## trigonal EuLaZn₃In (No. 156)
HSE03 results
remark: without LO-TO splitting
maximum zone-center phonon frequency (no LO-TO splitting): 173 cm⁻¹

## arsenopyrite-type FeAsTe, -3% strain applied along the [010] axis
PBEsol results
remark: without LO-TO splitting
maximum zone-center phonon frequency (no LO-TO splitting): 346 cm⁻¹

## Ca3Cu2 (P-3m1)
PBEsol results
remark: without LO-TO splitting
maximum zone-center phonon frequency (no LO-TO splitting): 192 cm⁻¹

## L12 MnNi₃, +2% strain applied along the [110] axis
r2SCAN results
remark: without LO-TO splitting
maximum zone-center phonon frequency (no LO-TO splitting): 296 cm⁻¹